Computed values

Formula & Space group & Functional & Enthalpy of formation [eV per atom] \\
\hline
Ni2ZrAl & Fm-3m & DFT-r2SCAN & -0.6 \\